Computed values

With PBEsol on HSE06 geometries, we obtain for the Hf-vacancy pair (HfIn–VZn) in indium gallium zinc oxide (InGaZnO4) (P2/m) (row-type Ga/Zn arrangement, defect charge 0, spin state 1/2, In position with CN = 6 (O ligands, mean distance 2.19 Å), roughly C1-symmetric) (remark: this charge is never the stable one) a combined contribution of all gallium atoms to the net spin magnetisation of -0.01 electrons, a combined contribution of all hafnium atoms to the net spin magnetisation of 0.00 electrons, a combined contribution of all indium atoms to the net spin magnetisation of 0.00 electrons, a combined contribution of all oxygen atoms to the net spin magnetisation of 0.97 electrons and a combined contribution of all zinc atoms to the net spin magnetisation of 0.04 electrons. Calculations on Ti substituting for Ga (TiGa) in α-GaN (Q = 0, S = 1/2, point group ~Cs) with DD-PBE0 on HSE06 geometries yield a combined contribution of all gallium atoms to the net spin magnetisation of 0.06 electrons, a combined contribution of all nitrogen atoms to the net spin magnetisation of 0.07 electrons and a combined contribution of all titanium atoms to the net spin magnetisation of 0.87 electrons.